| Formula | System | Method | Remark | Result |
|---|---|---|---|---|
| uncovered (111) face of rhodium | C atom (in CO; bonded to O, and to 3 Rh of the surface; one of 2 alike) of the adsorbed product of the step Co(C5H5)(CO)* → Co(C5H5)* + CO* (earlier: CoCp(CO)2 dissociates at its bond to CO), θ = 1.01 nm⁻² | r2SCAN+rVV10 | may be in another magnetic state; the product may have lower forms | carbon–oxygen bond length 1.19 Å; minimum C–Rh bond distance to the substrate 2.06 Å; maximum bond length r_max(C–Rh_surf) 2.07 Å; vertical distance above the highest heavy atom of the adsorbate-free surface 1.4 Å |
| uncovered (0001) face of ruthenium | C atom (in CO; bonded to O, and to Ru of the surface) of the adsorbed product of the step W(CO)6 → W(CO)5* + CO*, θ = 0.99 nm⁻² | r2SCAN+rVV10 | the product may have lower forms | carbon–oxygen bond length 1.15 Å; distance from adsorbate C to the bonded surface Ru atom 1.88 Å; vertical distance above the highest heavy atom of the adsorbate-free surface 2.0 Å |